Computed values

Crystal; Theory; Remark; Thermochemical threshold energy at 0 K [eV]
gas-phase ion-pair formation e⁻ + CoEt(CO)4 → Co(CO)4⁻ + C2H5⁺ + e⁻; PBE0-D3(BJ)//ωB97X-D3(BJ); "not checked against measurements; the double hybrid and the other functionals disagree"; 7.03